Calculated properties

Task: estimate the r2SCAN + Boltzmann transport with a constant relaxation time result for half-Heusler CuMgSn (cell and coordinates from the r²SCAN meta-GGA) (remark: this method missed its lab check on Hall coefficients for a constant mean free path).
Answer: ordinary Hall coefficient R_0 in the weak-field limit at 295 K (negative for electron-like carriers) 1.72 ×10⁻¹⁰ m³/C

Q: What does B2GP-PLYP-D3(BJ)//ωB97X-D3(BJ) give for the gas-phase ion-pair formation e⁻ + WF6(PMe3) → WF6⁻ + PMe3⁺ + e⁻ (remark: not checked against measurements)?
A: The 0 K thermochemical threshold energy is 5.37 eV.

Task: estimate the PBEsol ΔSCF on HSE06 geometries result for a Si atom (bonded to 4 O at 1.57 to 1.77 Å; 2.1 Å from the defect's centre; 5.9 Å into the amorphous SiO2 from the interface) at an O vacancy (charge +2; 4.4 Å into the amorphous SiO2 from the interface) in a stack of amorphous SiO2 on amorphous InGaZnO4 (model 2) (remark: atoms' shifts narrowly missed their lab check; one small model of the interface; not converged with the cell's size; a final state kept from drawing electrons into an empty level; the frozen core made Si's shifts 12% too large in test molecules).
Answer: defect-induced shift in the Si 2p binding energy of the same atom 2.35 eV, Si 2p initial-state shift referenced to the same atom without the defect 2.33 eV and final-state component of the Si 2p CLS vs. the same atom in the defect-free cell 0.02 eV

Q: What does optB88-vdW//rev-vdW-DF2 give for the dissociation of adsorbed BBB into adsorbed B2 and B on Rh(111) (remark: not checked against measurements)?
A: The reaction energy E_rxn, non-interacting separate adsorbates is 0.05 eV.

Q: What does ωB97M-V//r2SCAN+rVV10 give for HBr adsorbed on diamond(100)-(2×1), with one H on each dimer atom (coverage 0.99 per nm², intact) (remark: not checked against measurements)?
A: The E_ads (negative for stable adsorption) is -0.18 eV.

Task: estimate the ωB97X-D3(BJ) result for gaseous SiF(NMe2)3⁺ (doublet, cation of: tris(dimethylamino)fluorosilane).
Answer: ZPE 6.890 eV

Task: estimate the HISS result for an O vacancy near the interface of SiO2 on a Si0.75Ge0.25(110) layer strained to the Si lattice (2-coordinate site (bonded to Si) in a-SiO2, 2.6 Å away from interface 2, electron chemical potential at the Si0.75Ge0.25 VBM, O2 molecules as reservoir) (remark: one site in one model; not checked against measurements).
Answer: E_form(q = 0) 5.41 eV

Task: estimate the optB88-vdW//rev-vdW-DF2 result for the reaction SiClF* → SiCl* + F* on Si-terminated tetragonal MoSi2(112) (remark: not checked against measurements; the surface itself rearranges).
Answer: reaction energy E_rxn, non-interacting separate adsorbates -0.13 eV

Q: What does HSE06//r2SCAN+rVV10 give for initially bare α-quartz SiO2(0001), closed by siloxane bridges, after adsorbing 1.4 HBr per nm² (1.44 nm² cell) (remark: a rebuilt layer, which a real surface needn't reach)?
A: The HOMO level of the slab's upper half relative to vacuum is -8.66 eV and the local LUMO energy in the slab's upper half (vacuum level as zero) is -1.74 eV.

Q: What does r2SCAN+rVV10 give for a Cl atom (in ClMoO2; bonded to Mo) of the adsorbed product of the step MoO2Cl2 → MoO2Cl* + Cl* on bare (-111) surface of monoclinic ZrO2 (at a coverage of 0.75/nm²) (remark: the product may have lower forms)?
A: The bond length d(Cl-Mo) is 2.26 angstrom and the vertical position with respect to the top non-H surface atom prior to adsorption is 3.2 angstrom.

Q: What does r2SCAN on PBEsol geometries give for randomly placed Al vacancies in Al3Sc [Pm-3m] (12.0 per 100 lattice sites, or 16% of the Al sites)?
A: The estimated relative weight of Sc states in the Fermi-level PDOS is 72 % and the estimated relative weight of Al states in the Fermi-level PDOS is 28 %.

Q: What does LAK on r2SCAN geometries give for an O atom (bonded to 2 In, 1 Ga and 1 Zn; 2.50 Å from the defect) at an O vacancy holding two H (charge +2; as one H on metal and a hydroxyl; the missing O was bonded to 4 In; nearest metals In at 2.3 Å, In at 2.3 Å, In at 2.3 Å, In at 2.6 Å and Ga at 3.6 Å) in low-density a-InGaZnO4 (ρ = 5.53 g/cm³) (remark: such values missed their lab check; a learned potential made the glass)?
A: The ¹⁷O NMR quadrupolar coupling parameter C_Q is 3.02 MHz.

Q: What does r2SCAN ΔSCF on r2SCAN+rVV10 geometries give for a Si atom (in Cl4Si2; bonded to 2 Cl and Si, and to O of the surface; one of 2 alike) of reacted Si2Cl6 (split into Cl4Si2 (on Hf and O) and 2 × Cl (on Hf)) on bare (-111) surface of monoclinic HfO2 (at a coverage of 0.76/nm²) (remark: not checked against measurements; other products may be lower)?
A: The Si 2p3/2 binding energy shift relative to Si bonded to 3 Cl and Si in gas-phase Si2Cl6 is -1.16 eV, the Si 2p3/2 chemical shift in the initial-state approximation, referenced to silicon bonded to 3 Cl and one Si in the free Si2Cl6 molecule is -0.26 eV and the ΔBE_final-state(Si 2p3/2) vs. Si bonded to 3 Cl and Si in Si2Cl6(g) is -0.90 eV.

Task: estimate the scalar-relativistic r2SCAN result for an isolated pair of neutral Br and Cd atoms (lowest electronic state found, relative to the separate atoms) (remark: not checked against measurements).
Answer: energy relative to the separated atoms at R = 2.2 Å -1.341 eV and energy relative to the separated atoms at R = 2.4 Å -1.843 eV

Q: What does RPBE//r2SCAN+rVV10 give for the reaction CH2CH(CH3)2* → H* + CH2C(CH3)2(g) (β-hydride elimination; the group's β H atom goes to the Si atom that bore the alkyl) at the two atoms of one dimer (Si-CH2CH(CH3)2 and Si-H) on otherwise H-terminated Si(001)-(2×1) (computational cell spanning 2.36 nm^2) (remark: not checked against measurements)?
A: The activation energy E_a is 2.90 eV and the backward activation energy from the adsorbed product complex is 2.24 eV.

Q: What does r2SCAN+rVV10 give for the etch step PF3(g) → F (on 2 Zn) + PF2 (on 1 O and 1 Zn) (PF3 breaking its P-F bond) on bare (10-10) surface of wurtzite ZnO (lateral cell size: 1.34 nm²) (remark: the saddle covers only a later part of the step; so low a frequency is only rough)?
A: The transition-state imaginary frequency ν‡ (lower limit) is 73 1/cm.